Computed values

Crystal	Symmetry	Case	Method	Result
Sn2BiTe	R-3m	-	r2SCAN+rVV10	volume per atom 30.9 A^3/atom
BaB2S	P4/nmm, #129	-	r2SCAN+rVV10	E_f -1.23 eV/atom
Er7Os4Ag3	P4/mmm, #123	V_Os×, Os-rich conditions	r²SCAN	formation energy 0.64 eV
Ce4PtO9	Fmmm	(133) surface, on: cation	r²SCAN	cation-site CO adsorption energy -2.77 eV
Cr2MoO6	P321	-	r2SCAN+U	mass per unit volume 5.34 g/cm3; energy above the convex hull of competing phases 48 meV atom⁻¹
Cu9Hg4Be3Ge4Te20	I-4, #82	-	r²SCAN	magnetization M 0.00 μB/atom
AgVO4	C2/c, #15	-	r²SCAN	magnetization M 0.00 μB/atom
SrTi2N3	Immm, #71	-	GGA-PBEsol	E_f -1.59 eV/atom
ZrSn2	Cmcm	-	r²SCAN	magnetization M 0.00 μB/atom
Gd3BiO3	C2/m, #12	-	HSE	calculated E_gap 0.82 eV
InClF2	C2221, #20	-	HSE	calculated lowest direct bandgap 4.24 eV
CoAl6Ge2	P-62m, #189	-	r²SCAN	E_f -0.11 eV/atom
RbCu2Ga3O6	R-3m	-	r²SCAN	E_f -1.59 eV/atom
Cu2BeSiSe4	I-4, #82	-	HSE	volume per atom 19.9 A^3/atom
TiTaAl2	P4/mmm, #123	-	r²SCAN	bulk modulus B 145 GPa
maslovite (BiPtTe)	-	-	r2SCAN+rVV10	shear modulus μ 39 GPa; modulus of elasticity 103 GPa